Computed values

With LAK on r2SCAN geometries, we obtain for an In atom (bonded to 5 O; 3.62 Å from the defect) at an O vacancy (charge +2; the missing O was bonded to 2 In and 1 Ga; nearest metals In at 2.2 Å, Ga at 2.3 Å, In at 2.6 Å, In at 3.0 Å and Ga at 3.4 Å) in amorphous mixed oxide of indium, gallium and zinc in the atomic proportions 3:2:1 (remark: such values missed their lab check, which had only other elements; a learned potential made the glass) a ¹¹⁵In nuclear quadrupole coupling constant (C_Q) of -269 MHz.